DFT results

Y2PdGa6 (Fm-3m) by r2SCAN → wavelength of the reflectance dip 430 nm, dip reflectance 54 %
Co₄Mn₃As (I4/mmm) by r2SCAN → wavelength of the reflectance dip 750 nm, dip reflectance 39 %